DFT results

formula	symmetry	case	theory	remark	result
Cr2Ag2SbS6	C2/m	-	SevenNet-l3i5 (machine-learned potential)	-	volume 23 Å3/atom
HfZrSe2H4	Pm	-	r²SCAN0	-	calculated energy band gap 1.7 eV
Au2AgZn	P4/mmm	(110) surface, t_film = 6.3 Å	HSE06	-	work function Φ 4.5 eV
AuAl8	I4/mmm	(001) surface, t_film = 8.0 Å	HSE03	doubtful: it includes the strain energy of another functional's geometry	E_surf 1.0 J/m2
potassium manganese trichloride (KMnCl3)	P4/mbm	(100) surface, t_film = 3.4 Å	PBEsol	not the ground state	total magnetic moment per atom 1.0 μB/atom
TaWMoP3	R3	substitutional vanadium on the tungsten site, substitution level 1/4	PBEsol	-	N(E) within ~0.4 eV of EF 0.457 states/eV per atom
IrO2	P42/mnm	(100) surface, 9.0 Å film	r²SCAN	doubtful: it includes the strain energy of another functional's geometry	E_surf 2.4 J/m2
Nb3C2	R-3c	(0001) surface, 15.0 Å film	LDA	doubtful: it includes the strain energy of another functional's geometry	E_surf 3.6 J/m2
BaMg2Ge2	I4/mmm	(100) surface, t_film = 4.6 Å	LDA	-	N(E) within ~0.2 eV of EF 0.263 states/eV per atom
Sc6Al2N	Fm-3m	-	HSE06	-	N(E) within ~0.4 eV of EF 0.691 states/eV per atom
Cs2GaH4F	P4/mmm	-	HSE06	-	volume 21 Å3/atom
HfV3C4	R-3m	(11-20) surface, 6.0 Å film	PBEsol	-	work function Φ 4.1 eV